Relaxed structures from a DFT study of B at the coincidence interface of Rh(111) with β-Si3N4(0001)

They can include metastable forms and reference structures, such as a clean host or a free molecule. Learned potentials proposed many of the starting structures, and made any amorphous part.

A periodic cell (BN96Rh125Si72), relaxed in r2SCAN with the first 67 atoms held:
294
Lattice="13.4368 0 0 -6.7184 11.6366 0 0 0 22.7301" pbc="T T T"
Rh 10.272 2.327 1.402
Rh 6.217 4.758 1.366
Rh -0.51 6.887 1.366
Rh 3.595 9.337 1.402
Rh -5.709 11.634 1.366
Rh -0.433 11.614 1.402
Rh -0.466 2.345 1.535
Rh 4.921 2.306 1.535
Rh 8.904 4.659 1.485
Rh 2.261 6.991 1.535
Rh -1.768 9.264 1.485
Rh 6.298 9.356 1.485
Rh 11.728 0.051 1.618
Rh 7.529 2.377 1.618
Rh 0.896 9.215 1.618
Rh 3.647 0.031 1.661
Rh 8.957 0.002 1.681
Rh 2.267 2.318 1.717
Rh -1.8 4.586 1.661
Rh 0.871 4.637 1.717
Rh 3.578 4.687 1.717
Rh -3.114 6.835 1.651
Rh 4.869 7.025 1.661
Rh 7.474 7.039 1.651
Rh -4.362 9.404 1.651
N 11.208 1.064 20.898
N 2.041 1.397 20.892
N 6.912 1.42 20.898
N 4.489 4.951 20.892
N 0.186 5.294 20.892
N 8.804 5.269 20.897
N -2.246 8.872 20.897
N 6.876 9.138 20.897
N 2.033 9.158 20.898
Si 5.164 1.6 20.961
Si -1.199 2.488 20.961
Si 9.484 3.67 20.998
Si -1.53 5.523 21.014
Si 5.545 6.323 21.014
Si 2.751 7.554 20.961
Si 5.152 9.348 20.998
Si -1.201 10.26 20.998
Si -4.018 11.432 21.014
N -2.229 3.908 21.07
N 4.496 7.736 21.07
N -2.269 11.634 21.07
N 2.239 3.881 22.198
N 8.957 0.002 22.286
Si 10.708 0.246 22.33
Si 7.87 1.396 22.33
Si 1.521 2.25 22.301
N -0.155 2.424 22.279
N 4.697 2.535 22.279
Si 4.01 4.075 22.301
Si 1.185 5.318 22.301
N 2.175 6.682 22.279
N -4.48 7.76 22.282
Si 1.574 10 22.33
N 9.006 2.753 22.417
Si 8.342 6.039 22.371
N 6.59 6.101 22.415
N -1.86 6.539 22.415
Si -2.683 8.087 22.371
Si 7.775 9.152 22.371
N 4.597 10.22 22.417
N -0.169 10.305 22.417
N -4.733 10.638 22.415
Rh 6.294 1.527 3.686
Rh 11.623 1.548 3.682
Rh 8.933 6.179 3.749
Rh -3.097 8.512 3.746
Rh 2.259 8.551 3.682
Rh 7.618 8.565 3.748
Rh 0.891 1.528 3.761
Rh 3.644 1.547 3.818
Rh 8.964 1.558 3.794
Rh -0.464 3.832 3.822
Rh 4.96 3.874 3.756
Rh 7.614 3.881 3.806
Rh 10.303 3.852 3.801
Rh -1.776 6.184 3.789
Rh 0.889 6.217 3.759
Rh 3.567 6.236 3.818
Rh 6.263 6.194 3.79
Rh -0.448 8.511 3.792
Rh 4.922 8.546 3.785
Rh 0.891 10.848 3.791
Rh -4.464 10.872 3.787
Rh -1.763 10.858 3.788
Rh 3.602 10.853 3.794
Rh 6.295 10.857 3.793
Rh 2.249 3.865 3.865
Rh -0.432 0.782 5.939
Rh 2.24 0.78 5.942
Rh 7.636 0.779 5.948
Rh 10.327 0.754 5.949
Rh 4.939 5.395 5.945
Rh -4.469 7.75 5.881
Rh 0.91 7.751 5.949
Rh 6.291 7.754 5.95
Rh 2.236 10.07 5.943
Rh 4.956 0.784 5.955
Rh 0.888 3.097 6.003
Rh 3.605 3.075 6.006
Rh 6.29 3.075 5.979
Rh 8.979 3.101 5.99
Rh 11.655 3.066 5.986
Rh -0.423 5.426 5.95
Rh 2.266 5.43 5.999
Rh 7.618 5.417 5.964
Rh 10.304 5.423 5.962
Rh -1.776 7.742 5.957
Rh 3.582 7.759 5.959
Rh -5.804 10.088 5.961
Rh -3.12 10.072 5.957
Rh -0.452 10.076 5.972
Rh 4.95 10.067 5.972
Rh 3.578 0.018 8.091
Rh 6.276 0.038 8.107
Rh -1.741 4.65 8.096
Rh 6.289 4.612 8.129
Rh 4.945 6.926 8.079
Rh -3.162 6.994 8.128
Rh -0.414 6.986 8.125
Rh 7.667 6.994 8.128
Rh -4.462 9.253 8.131
Rh 0.858 9.321 8.132
Rh 3.584 9.279 8.103
Rh -5.819 11.633 8.125
Rh 2.262 11.617 8.133
Rh 4.996 11.6 8.13
Rh 2.245 2.307 8.155
Rh 7.671 2.347 8.192
Rh 10.353 2.29 8.155
Rh 0.912 4.643 8.153
Rh 3.611 4.623 8.156
Rh 9.006 4.657 8.178
Rh 2.26 6.923 8.164
Rh -1.802 9.323 8.169
Rh 6.283 9.261 8.163
Rh -0.413 2.306 8.268
Rh 4.946 2.326 8.273
Rh -1.819 6.247 10.174
Rh 6.353 6.175 10.183
Rh 2.122 8.355 10.223
Rh -4.482 10.795 10.179
Rh 9.035 1.532 10.322
Rh 2.25 3.836 10.287
Rh 10.48 3.824 10.296
Rh 4.834 8.351 10.269
Rh 0.885 10.831 10.345
Rh 3.655 10.761 10.312
Rh -1.808 10.99 10.286
Rh 11.657 1.376 10.365
Rh 6.445 1.561 10.361
Rh 7.698 3.875 10.434
Rh -0.5 8.52 10.399
Rh 6.311 10.768 10.417
Rh 0.956 1.451 10.511
Rh 3.572 1.673 10.492
Rh -0.297 3.781 10.505
Rh 5.008 3.91 10.529
Rh 3.484 6.044 10.511
Rh 0.802 6.143 10.5
Rh 8.994 6.197 10.454
Rh 7.61 8.485 10.473
Rh -3.127 8.551 10.483
B 2.314 10.064 11.547
N 2.08 1.375 12.285
Si 9.302 3.724 12.329
N 4.488 5.017 12.272
N 0.131 5.277 12.282
N 8.65 5.313 12.297
Si -1.591 5.572 12.317
Si 5.591 6.38 12.306
Si 2.814 7.537 12.345
N -2.155 8.755 12.312
N 6.953 9.298 12.274
Si 5.238 9.538 12.298
Si -1.101 10.12 12.339
Si -4.002 11.384 12.313
N 11.2 1.238 12.398
N 6.775 1.421 12.406
Si 5.089 1.598 12.361
Si -1.209 2.593 12.373
N 11.07 3.965 12.384
N 4.579 7.865 12.366
N -2.217 11.525 12.378
N 2.205 9.175 12.622
N 2.23 3.905 13.586
N 8.943 0.038 13.7
Si 10.697 0.27 13.694
Si 7.864 1.435 13.697
Si 1.551 2.297 13.674
Si 3.956 4.111 13.674
Si 1.183 5.296 13.674
Si 8.228 6.197 13.712
N -4.486 7.787 13.663
Si -2.745 7.954 13.719
Si 7.932 9.206 13.701
N -0.184 2.52 13.772
N 4.619 2.496 13.772
N 8.871 2.864 13.759
N -2.041 6.372 13.786
N 6.505 6.374 13.777
N 2.223 6.715 13.758
N -0.19 10.177 13.813
N 4.737 10.325 13.756
N -4.481 10.598 13.779
Si 1.533 10.082 13.898
N 1.996 1.437 15.15
N 4.473 4.934 15.149
N 4.462 7.792 15.149
N 4.472 0.023 15.169
N 11.191 1.066 15.185
N 6.919 1.449 15.182
Si 5.176 1.635 15.189
Si -1.205 2.475 15.191
Si 9.429 3.713 15.18
N 11.186 3.892 15.159
N 0.218 5.332 15.151
N 8.716 5.321 15.164
Si -1.535 5.499 15.195
Si 5.498 6.366 15.19
Si 2.718 7.585 15.203
N -2.247 8.804 15.182
N 6.937 9.209 15.157
Si 5.19 9.405 15.172
Si -1.225 10.228 15.215
Si -3.996 11.473 15.194
N 2.004 9.185 15.286
N 8.944 0.017 16.623
Si 10.696 0.208 16.61
Si 7.907 1.44 16.609
Si 1.523 2.283 16.596
N -0.227 2.461 16.626
N 4.701 2.485 16.627
N 8.935 2.869 16.625
N 2.232 3.892 16.579
Si 3.979 4.088 16.595
Si 1.191 5.308 16.597
Si 8.237 6.164 16.61
N 6.483 6.339 16.631
N -2.011 6.356 16.639
N 2.224 6.731 16.63
N 8.947 7.771 16.61
Si -2.743 7.959 16.619
Si 7.91 9.191 16.604
N 4.71 10.242 16.627
N -4.502 10.624 16.632
Si 1.512 10.05 16.685
N -0.24 10.221 16.658
N 1.993 1.419 18.039
N 4.492 4.92 18.042
N 0.213 5.33 18.042
N 8.715 5.3 18.049
N 6.931 9.205 18.048
N 4.464 0.013 18.096
N 11.207 1.037 18.054
N 6.932 1.456 18.052
Si 5.178 1.622 18.065
Si -1.206 2.472 18.067
Si 9.446 3.7 18.075
N -2.245 3.891 18.089
Si -1.538 5.502 18.088
Si 5.517 6.349 18.086
Si 2.728 7.572 18.073
N 4.475 7.768 18.087
N -2.236 8.799 18.061
N 1.993 9.174 18.09
Si 5.181 9.377 18.073
Si -1.22 10.234 18.096
Si -4.003 11.453 18.087
N 8.953 0.008 19.517
Si 10.703 0.188 19.485
Si 7.921 1.433 19.483
Si 1.521 2.273 19.479
N -0.227 2.458 19.496
N 4.703 2.466 19.498
N 8.959 2.85 19.523
N 2.236 3.883 19.488
Si 3.988 4.072 19.477
Si 1.198 5.306 19.477
Si 8.254 6.149 19.495
N 6.505 6.323 19.532
N -2.011 6.362 19.536
N 2.235 6.726 19.498
N 8.952 7.762 19.517
Si -2.739 7.961 19.498
Si 7.905 9.175 19.491
Si 1.516 10.042 19.506
N -0.23 10.23 19.533
N 4.696 10.217 19.526
N -4.508 10.604 19.532

A periodic cell (BN96Rh125Si72), relaxed in r2SCAN with the first 67 atoms held:
294
Lattice="13.4368 0 0 -6.7184 11.6366 0 0 0 22.7301" pbc="T T T"
Rh 10.272 2.327 1.402
Rh 6.217 4.758 1.366
Rh -0.51 6.887 1.366
Rh 3.595 9.337 1.402
Rh -5.709 11.634 1.366
Rh -0.433 11.614 1.402
Rh -0.466 2.345 1.535
Rh 4.921 2.306 1.535
Rh 8.904 4.659 1.485
Rh 2.261 6.991 1.535
Rh -1.768 9.264 1.485
Rh 6.298 9.356 1.485
Rh 11.728 0.051 1.618
Rh 7.529 2.377 1.618
Rh 0.896 9.215 1.618
Rh 3.647 0.031 1.661
Rh 8.957 0.002 1.681
Rh 2.267 2.318 1.717
Rh -1.8 4.586 1.661
Rh 0.871 4.637 1.717
Rh 3.578 4.687 1.717
Rh -3.114 6.835 1.651
Rh 4.869 7.025 1.661
Rh 7.474 7.039 1.651
Rh -4.362 9.404 1.651
N 11.208 1.064 20.898
N 2.041 1.397 20.892
N 6.912 1.42 20.898
N 4.489 4.951 20.892
N 0.186 5.294 20.892
N 8.804 5.269 20.897
N -2.246 8.872 20.897
N 6.876 9.138 20.897
N 2.033 9.158 20.898
Si 5.164 1.6 20.961
Si -1.199 2.488 20.961
Si 9.484 3.67 20.998
Si -1.53 5.523 21.014
Si 5.545 6.323 21.014
Si 2.751 7.554 20.961
Si 5.152 9.348 20.998
Si -1.201 10.26 20.998
Si -4.018 11.432 21.014
N -2.229 3.908 21.07
N 4.496 7.736 21.07
N -2.269 11.634 21.07
N 2.239 3.881 22.198
N 8.957 0.002 22.286
Si 10.708 0.246 22.33
Si 7.87 1.396 22.33
Si 1.521 2.25 22.301
N -0.155 2.424 22.279
N 4.697 2.535 22.279
Si 4.01 4.075 22.301
Si 1.185 5.318 22.301
N 2.175 6.682 22.279
N -4.48 7.76 22.282
Si 1.574 10 22.33
N 9.006 2.753 22.417
Si 8.342 6.039 22.371
N 6.59 6.101 22.415
N -1.86 6.539 22.415
Si -2.683 8.087 22.371
Si 7.775 9.152 22.371
N 4.597 10.22 22.417
N -0.169 10.305 22.417
N -4.733 10.638 22.415
Rh 6.295 1.528 3.687
Rh 11.63 1.547 3.685
Rh -3.094 8.512 3.747
Rh 2.264 8.552 3.678
Rh 7.624 8.566 3.749
Rh 0.896 1.528 3.76
Rh 3.643 1.546 3.819
Rh 8.967 1.561 3.792
Rh -0.462 3.832 3.821
Rh 4.963 3.874 3.757
Rh 7.617 3.881 3.808
Rh 10.307 3.854 3.802
Rh -1.774 6.184 3.788
Rh 0.892 6.216 3.753
Rh 3.572 6.234 3.813
Rh 6.267 6.195 3.792
Rh 8.936 6.179 3.751
Rh -0.445 8.511 3.791
Rh 4.929 8.546 3.782
Rh -4.458 10.872 3.789
Rh -1.76 10.862 3.787
Rh 0.894 10.85 3.788
Rh 3.608 10.855 3.787
Rh 6.307 10.864 3.791
Rh 2.249 3.86 3.862
Rh 2.241 0.779 5.947
Rh 7.638 0.784 5.944
Rh 10.333 0.763 5.938
Rh -0.419 5.426 5.947
Rh 4.943 5.395 5.945
Rh -4.461 7.75 5.884
Rh 0.917 7.752 5.936
Rh 3.595 7.759 5.95
Rh 2.248 10.078 5.93
Rh -0.44 0.775 5.975
Rh 4.965 0.783 5.965
Rh 0.888 3.09 6.001
Rh 3.609 3.071 6.004
Rh 6.294 3.077 5.983
Rh 8.983 3.105 5.994
Rh 11.659 3.068 5.986
Rh -3.126 5.425 5.965
Rh 2.271 5.417 5.983
Rh 7.623 5.418 5.968
Rh -1.771 7.744 5.959
Rh 6.298 7.754 5.952
Rh -5.795 10.088 5.965
Rh -3.118 10.074 5.952
Rh -0.446 10.079 5.965
Rh 4.972 10.075 5.951
Rh 3.58 0.017 8.093
Rh 6.281 0.026 8.116
Rh 6.295 4.614 8.134
Rh -1.73 4.657 8.098
Rh 2.243 6.895 8.109
Rh 4.948 6.924 8.081
Rh -3.149 6.999 8.137
Rh -0.403 6.998 8.121
Rh 7.675 6.994 8.132
Rh -4.449 9.253 8.135
Rh 0.885 9.324 8.103
Rh 3.619 9.306 8.063
Rh -5.817 11.633 8.138
Rh 2.279 11.624 8.115
Rh 2.248 2.308 8.157
Rh 10.363 2.299 8.152
Rh 7.678 2.352 8.195
Rh 0.916 4.636 8.154
Rh 3.617 4.62 8.151
Rh 9.015 4.662 8.179
Rh -1.788 9.334 8.161
Rh 6.303 9.261 8.165
Rh 4.984 11.58 8.174
Rh -0.408 2.309 8.271
Rh 4.951 2.325 8.27
Rh 2.315 8.373 10.094
Rh 6.359 6.181 10.193
Rh -1.789 6.264 10.178
Rh -4.475 10.793 10.185
Rh 9.054 1.524 10.32
Rh 2.264 3.842 10.288
Rh 10.492 3.837 10.297
Rh 4.865 8.38 10.269
Rh 3.619 10.768 10.289
Rh 0.941 10.903 10.282
Rh -1.799 10.995 10.305
Rh 11.678 1.38 10.372
Rh 6.45 1.579 10.369
Rh 7.714 3.889 10.45
Rh -0.447 8.538 10.419
Rh 0.962 1.457 10.504
Rh 3.58 1.674 10.484
Rh -0.285 3.798 10.515
Rh 5.021 3.903 10.537
Rh 3.523 6.036 10.501
Rh 0.843 6.155 10.525
Rh 9.012 6.203 10.453
Rh 7.629 8.485 10.466
Rh -3.095 8.553 10.494
Rh 6.317 10.755 10.475
B 1.153 9.281 11.468
N 2.063 1.373 12.288
Si 9.299 3.725 12.331
N 4.478 5.004 12.27
N 0.128 5.277 12.288
N 8.63 5.309 12.289
Si -1.594 5.585 12.324
Si 5.556 6.385 12.305
Si 2.748 7.523 12.321
N 6.933 9.31 12.271
Si 5.213 9.523 12.311
Si -4.019 11.387 12.319
N 11.181 1.238 12.393
N 6.761 1.43 12.407
Si 5.077 1.603 12.365
Si -1.224 2.597 12.373
N 11.064 3.975 12.387
N 4.526 7.868 12.371
N -2.239 8.78 12.358
Si -1.159 10.105 12.374
N -2.236 11.535 12.385
N 1.942 9.067 12.605
N 2.217 3.893 13.592
N 8.93 0.045 13.682
Si 10.674 0.273 13.691
Si 7.852 1.437 13.695
Si 1.534 2.291 13.676
Si 3.941 4.108 13.679
Si 1.176 5.284 13.684
Si 8.199 6.19 13.71
N 8.914 7.78 13.678
Si -2.785 7.953 13.747
Si 7.91 9.209 13.704
N -0.2 2.518 13.771
N 4.606 2.495 13.777
N 8.864 2.865 13.759
N -2.056 6.378 13.794
N 6.478 6.375 13.773
N 2.24 6.675 13.764
N -0.215 10.211 13.825
N 4.682 10.309 13.753
N -4.501 10.598 13.784
Si 1.525 10.1 13.883
N 4.453 0.026 15.18
N 11.182 1.062 15.181
N 1.98 1.435 15.152
N 6.909 1.452 15.182
Si 5.165 1.635 15.193
Si -1.218 2.475 15.192
Si 9.417 3.713 15.18
N 11.174 3.892 15.161
N 4.463 4.929 15.152
N 0.205 5.328 15.157
N 8.696 5.318 15.16
Si -1.547 5.5 15.2
Si 5.483 6.363 15.192
Si 2.705 7.579 15.195
N 4.449 7.789 15.155
N -2.265 8.807 15.198
N 6.915 9.218 15.158
Si 5.166 9.401 15.177
Si -1.24 10.234 15.226
Si -4.012 11.473 15.198
N 2.01 9.195 15.269
N 8.935 0.019 16.621
Si 10.686 0.209 16.61
Si 7.898 1.44 16.608
Si 1.513 2.283 16.597
N -0.236 2.461 16.626
N 4.692 2.484 16.631
N 8.927 2.868 16.626
N 2.222 3.892 16.582
Si 3.97 4.087 16.599
Si 1.182 5.308 16.599
Si 8.226 6.163 16.608
N 6.473 6.339 16.63
N -2.022 6.356 16.645
N 2.211 6.734 16.629
N 8.934 7.772 16.613
Si -2.755 7.959 16.63
Si 7.896 9.192 16.604
N 4.697 10.242 16.631
N -4.515 10.623 16.636
Si 1.508 10.049 16.676
N -0.245 10.219 16.66
N 1.987 1.419 18.039
N 4.485 4.92 18.044
N 0.207 5.329 18.046
N 8.709 5.299 18.047
N 4.459 0.011 18.098
N 11.201 1.038 18.053
N 6.926 1.455 18.054
Si 5.172 1.62 18.067
Si -1.212 2.472 18.068
Si 9.44 3.699 18.075
N 11.185 3.891 18.091
Si -1.544 5.501 18.091
Si 5.51 6.35 18.087
Si 2.721 7.573 18.071
N 4.468 7.768 18.088
N -2.242 8.799 18.068
N 1.988 9.175 18.086
N 6.922 9.204 18.051
Si 5.173 9.377 18.075
Si -1.223 10.232 18.099
Si -4.009 11.452 18.088
N 8.95 0.008 19.517
Si 10.7 0.188 19.485
Si 7.919 1.433 19.482
Si 1.519 2.273 19.479
N -0.23 2.458 19.495
N 4.7 2.466 19.5
N 8.956 2.85 19.523
N 2.233 3.883 19.49
Si 3.985 4.072 19.479
Si 1.196 5.307 19.477
Si 8.251 6.149 19.495
N 6.502 6.323 19.531
N -2.015 6.361 19.539
N 2.231 6.727 19.498
N 8.948 7.762 19.518
Si -2.743 7.961 19.503
Si 7.902 9.175 19.491
Si 1.515 10.042 19.504
N -0.231 10.23 19.534
N 4.692 10.217 19.528
N -4.512 10.604 19.533

A periodic cell (BN96Rh125Si72), relaxed in r2SCAN with the first 67 atoms held:
294
Lattice="13.4368 0 0 -6.7184 11.6366 0 0 0 22.7301" pbc="T T T"
Rh 10.272 2.327 1.402
Rh 6.217 4.758 1.366
Rh -0.51 6.887 1.366
Rh 3.595 9.337 1.402
Rh -5.709 11.634 1.366
Rh -0.433 11.614 1.402
Rh -0.466 2.345 1.535
Rh 4.921 2.306 1.535
Rh 8.904 4.659 1.485
Rh 2.261 6.991 1.535
Rh -1.768 9.264 1.485
Rh 6.298 9.356 1.485
Rh 11.728 0.051 1.618
Rh 7.529 2.377 1.618
Rh 0.896 9.215 1.618
Rh 3.647 0.031 1.661
Rh 8.957 0.002 1.681
Rh 2.267 2.318 1.717
Rh -1.8 4.586 1.661
Rh 0.871 4.637 1.717
Rh 3.578 4.687 1.717
Rh -3.114 6.835 1.651
Rh 4.869 7.025 1.661
Rh 7.474 7.039 1.651
Rh -4.362 9.404 1.651
N 11.208 1.064 20.898
N 2.041 1.397 20.892
N 6.912 1.42 20.898
N 4.489 4.951 20.892
N 0.186 5.294 20.892
N 8.804 5.269 20.897
N -2.246 8.872 20.897
N 6.876 9.138 20.897
N 2.033 9.158 20.898
Si 5.164 1.6 20.961
Si -1.199 2.488 20.961
Si 9.484 3.67 20.998
Si -1.53 5.523 21.014
Si 5.545 6.323 21.014
Si 2.751 7.554 20.961
Si 5.152 9.348 20.998
Si -1.201 10.26 20.998
Si -4.018 11.432 21.014
N -2.229 3.908 21.07
N 4.496 7.736 21.07
N -2.269 11.634 21.07
N 2.239 3.881 22.198
N 8.957 0.002 22.286
Si 10.708 0.246 22.33
Si 7.87 1.396 22.33
Si 1.521 2.25 22.301
N -0.155 2.424 22.279
N 4.697 2.535 22.279
Si 4.01 4.075 22.301
Si 1.185 5.318 22.301
N 2.175 6.682 22.279
N -4.48 7.76 22.282
Si 1.574 10 22.33
N 9.006 2.753 22.417
Si 8.342 6.039 22.371
N 6.59 6.101 22.415
N -1.86 6.539 22.415
Si -2.683 8.087 22.371
Si 7.775 9.152 22.371
N 4.597 10.22 22.417
N -0.169 10.305 22.417
N -4.733 10.638 22.415
Rh 6.281 1.531 3.687
Rh 11.613 1.554 3.684
Rh 8.923 6.189 3.748
Rh -3.108 8.521 3.75
Rh 2.243 8.561 3.69
Rh 7.605 8.574 3.749
Rh 0.875 1.533 3.766
Rh 3.624 1.554 3.821
Rh 8.95 1.563 3.796
Rh -0.476 3.84 3.827
Rh 4.944 3.88 3.765
Rh 7.601 3.893 3.795
Rh 10.29 3.86 3.794
Rh -1.785 6.196 3.788
Rh 0.876 6.229 3.757
Rh 6.247 6.206 3.789
Rh 3.551 6.255 3.824
Rh -0.456 8.523 3.804
Rh 4.906 8.556 3.788
Rh -4.478 10.88 3.79
Rh -1.777 10.868 3.8
Rh 0.88 10.857 3.793
Rh 3.587 10.861 3.8
Rh 6.278 10.864 3.801
Rh 2.235 3.88 3.87
Rh 2.215 0.789 5.949
Rh 6.25 3.099 5.946
Rh -0.438 5.442 5.949
Rh 4.912 5.416 5.946
Rh 8.948 7.76 5.881
Rh 4.942 0.79 5.982
Rh 7.611 0.795 5.956
Rh 10.302 0.766 5.958
Rh 12.968 0.783 5.968
Rh 0.862 3.107 6.011
Rh 3.578 3.084 6.009
Rh 8.955 3.118 5.978
Rh 11.636 3.079 5.978
Rh 2.24 5.448 6.005
Rh 7.594 5.431 5.957
Rh 10.287 5.435 5.957
Rh -1.794 7.754 5.965
Rh 0.895 7.771 5.978
Rh 3.553 7.769 5.97
Rh 6.263 7.767 5.955
Rh -5.828 10.095 5.966
Rh -3.142 10.081 5.962
Rh -0.468 10.09 5.984
Rh 2.214 10.087 5.955
Rh 4.923 10.077 5.984
Rh 0.858 0.007 8.13
Rh 3.542 0.029 8.09
Rh 6.265 0.042 8.148
Rh 10.309 2.312 8.129
Rh 7.609 2.373 8.14
Rh 6.26 4.634 8.123
Rh -1.765 4.669 8.092
Rh -3.188 7.002 8.132
Rh -0.441 6.999 8.131
Rh 4.902 6.951 8.092
Rh 7.638 7.007 8.126
Rh -4.491 9.262 8.133
Rh 3.533 9.287 8.127
Rh 8.951 0.008 8.153
Rh 2.215 2.325 8.158
Rh 3.58 4.648 8.152
Rh 0.889 4.668 8.156
Rh 8.98 4.668 8.163
Rh -1.834 9.333 8.175
Rh 0.832 9.322 8.184
Rh 6.248 9.273 8.171
Rh 4.917 11.588 8.166
Rh -0.445 2.323 8.267
Rh 4.909 2.345 8.268
Rh 2.217 6.97 8.266
Rh 6.323 6.206 10.178
Rh -1.832 6.267 10.183
Rh -4.527 10.803 10.178
Rh 2.237 3.881 10.287
Rh 10.466 3.854 10.276
Rh 4.804 8.419 10.285
Rh 2.117 8.625 10.339
Rh 0.842 10.892 10.323
Rh -1.859 11.023 10.286
Rh 11.702 1.433 10.353
Rh 6.397 1.616 10.361
Rh 8.986 1.59 10.384
Rh 7.66 3.903 10.378
Rh -0.516 8.575 10.43
Rh 3.568 10.835 10.44
Rh 6.264 10.789 10.396
Rh 0.937 1.474 10.503
Rh 3.546 1.707 10.502
Rh -0.299 3.837 10.505
Rh 4.973 3.948 10.513
Rh 3.463 6.101 10.505
Rh 0.801 6.216 10.515
Rh 8.971 6.209 10.458
Rh 7.584 8.505 10.487
Rh -3.159 8.56 10.468
B 9.77 0.603 11.971
N 2.067 1.35 12.276
Si -1.248 2.556 12.329
Si 9.254 3.695 12.291
N 4.479 4.995 12.284
N 0.118 5.255 12.28
N 8.657 5.305 12.297
Si -1.608 5.529 12.308
Si 5.589 6.349 12.312
Si 2.809 7.472 12.344
N -2.168 8.722 12.295
N 6.948 9.243 12.318
Si 5.243 9.488 12.321
Si -1.138 10.102 12.31
Si -4.035 11.353 12.311
N 6.731 1.373 12.402
Si 5.045 1.56 12.359
N 11.036 3.914 12.374
N 4.575 7.826 12.382
N 2.124 9.027 12.373
N -2.255 11.495 12.38
N 11.068 1.163 12.503
N 9.044 0.059 13.408
N 2.21 3.863 13.586
Si 1.565 9.976 13.627
Si 7.834 1.464 13.661
Si 1.53 2.257 13.662
N -0.23 2.43 13.738
Si 3.942 4.084 13.674
Si 1.175 5.261 13.669
Si 8.234 6.176 13.713
N -4.477 7.761 13.678
Si -2.739 7.922 13.708
Si 7.936 9.169 13.723
N -0.162 10.178 13.744
N 4.612 2.471 13.774
N 8.84 2.871 13.76
N -2.047 6.336 13.778
N 6.511 6.341 13.782
N 2.246 6.644 13.766
N 4.769 10.257 13.814
N -4.495 10.574 13.788
Si 10.817 0.181 13.874
N 1.99 1.413 15.147
N 4.477 4.901 15.147
N 0.214 5.293 15.149
N 2.037 9.203 15.139
N 6.94 1.402 15.164
Si 5.182 1.607 15.179
Si -1.193 2.477 15.201
Si 9.422 3.706 15.177
N 11.182 3.868 15.153
N 8.723 5.309 15.17
Si -1.536 5.478 15.19
Si 5.508 6.325 15.192
Si 2.722 7.567 15.17
N 4.471 7.749 15.167
N -2.218 8.781 15.159
N 6.953 9.171 15.189
Si 5.216 9.336 15.223
Si -1.192 10.207 15.17
Si -3.989 11.45 15.192
N -2.234 11.632 15.152
N 11.233 1.039 15.273
N 8.967 0 16.55
Si 7.923 1.423 16.597
Si 1.536 2.271 16.595
N -0.214 2.46 16.628
N 4.719 2.463 16.618
N 8.94 2.855 16.623
N 2.242 3.881 16.577
Si 3.99 4.066 16.594
Si 1.196 5.297 16.591
Si 8.248 6.153 16.613
N -2.003 6.339 16.631
N 6.493 6.317 16.634
N 2.209 6.74 16.611
N -4.47 7.758 16.616
Si -2.723 7.946 16.607
Si 7.931 9.173 16.624
Si 1.529 10.027 16.587
N -0.219 10.198 16.618
N -4.487 10.609 16.638
Si 10.713 0.171 16.671
N 4.719 10.209 16.652
N 2.004 1.41 18.04
N 6.948 1.434 18.041
N 4.498 4.904 18.038
N 0.22 5.32 18.039
N -2.217 8.787 18.048
N 2.003 9.177 18.035
N 11.217 1.027 18.079
Si 5.191 1.606 18.061
Si -1.197 2.469 18.071
Si 9.449 3.69 18.076
N -2.241 3.881 18.085
N 8.723 5.29 18.052
Si -1.531 5.494 18.085
Si 5.524 6.332 18.087
Si 2.729 7.568 18.058
N 4.48 7.75 18.091
N 6.942 9.19 18.061
Si 5.192 9.352 18.096
Si -1.198 10.219 18.072
Si -3.987 11.443 18.088
N -2.237 11.635 18.084
Si 10.705 0.179 19.502
Si 7.925 1.424 19.483
Si 1.528 2.27 19.478
N -0.222 2.456 19.496
N 4.711 2.459 19.491
N 8.962 2.843 19.522
N 2.24 3.881 19.486
Si 3.993 4.066 19.477
Si 1.201 5.305 19.477
Si 8.259 6.146 19.496
N 6.509 6.317 19.532
N -2.006 6.357 19.53
N 2.231 6.731 19.49
N -4.476 7.758 19.516
Si -2.729 7.96 19.494
Si 7.915 9.17 19.501
Si 1.522 10.028 19.479
N -0.224 10.219 19.52
N 4.696 10.209 19.531
N -4.499 10.6 19.532
N 2.24 11.635 19.497
